- RuSr2H6 in Fm-3m: DFT-r2SCAN theoretical bandgap energy 2.57 eV